Calculated properties

Formula	Case	Method	Remark	Result
acid hydrolysis of the Si–C bond in SiF₃-CH₂SiH₃ (a cluster model of SiC or SiCO) by H₃O⁺ in aqueous solution	with 3 extra explicit water molecules and 1 M etchant, via an associative route	r²SCAN-D4/SMD//B3LYP-D4	this method missed its lab check; in ωB97M-V/SMD it lies below a neighboring minimum, so is no barrier from that side; the vibrations don't confirm a saddle; probably too high, as the hydronium must stay beside the bond	Gibbs energy of the first transition state relative to the separated reactants (Si-O forms, 25 °C) 61.9 kJ/mol
AlMe3 adsorbed on zinc-blende ZnS(110), with one H2S for each top Zn, a third of them split into SH and H	associative (non-dissociative) adsorption at 0.82 nm⁻²	r²SCAN+rVV10 in VASP	not checked against measurements; counts from the monomer, though the vapour can be largely dimers	adsorption energy (negative if bound) -0.98 eV
hydrogen-passivated (2×1) reconstruction of the silicon (001) surface, outside the reaction site	reaction Si2H5* → SiH* + SiH4(g) (elimination from an adsorbed fragment; the group's SiH3 leaves with one of its own H atoms) at the two atoms of one dimer (Si-Si2H5 and Si-H), in-plane supercell area 2.36 nm²	r²SCAN+rVV10	-	zero-point correction to the activation barrier -0.04 eV; zero-point correction to the reaction energy (to the separated products) -0.07 eV
silanol-terminated SiO₂ (α-cristobalite, (101) face) with 4.9 single ≡Si–OH sites per nm²	N atom (in C10H23MoN3; bonded to C and Mo; accepting an H bond from O; one of 2 alike) of the adsorbed product of the step O-Mo(NtBu)2(NMe2)* + O → O-Mo(NtBu)2(NMeCH2)* + OH (earlier: Mo(NtBu)2(NMe2)2 binds at O-H and loses NMe2 as HNMe2), coverage = 0.61/nm2	PBEsol ΔSCF on r²SCAN+rVV10 geometries	not checked against measurements; the product may have lower forms	core-level N 1s binding-energy shift (relative to N bonded to C and Mo in gaseous Mo(NtBu)2(NMe2)2) 0.61 eV
gas-phase ion-pair formation e⁻ + Si(nBu)F2 → Si(nBu)F⁺ + F⁻ + e⁻	-	CCSD(T)//ωB97X-D3(BJ)	not checked against measurements	thermochemical threshold energy at 0 K 9.95 eV
gas-phase reaction SiH3(hfac) → SiH3 + hfac	hfac: hexafluoroacetylacetonato	ωB97M(2)//PBE0-D3(BJ)	not checked against measurements	bond dissociation enthalpy at 298 K 408.6 kJ/mol
H₂ on the bare molybdenum (110) surface	coverage 0.89 per nm², reacted: split into 2 × H (on Mo), 1 H-H bond opened	RPBE	the same calculation in r2SCAN+rVV10 missed its lab check; other products may be lower	reactive adsorption energy from the gas (negative if exothermic) -0.98 eV
gas-phase dissociative ionization e⁻ + SnCl3(StBu) → SnCl2(StBu)⁺ + Cl + 2 e⁻	-	ωB97M-V//ωB97X-D3(BJ)	not checked against measurements	thermochemical threshold energy at 0 K 11.20 eV